First-principles data

HgS4Ta2 (P2/c) / r²SCAN+rVV10 / computed band gap 0.00 eV
Mg5Sc (P-3m1), H interstitial / r2SCAN meta-GGA / change of the cell's net moment with one H atom added 0.00 μB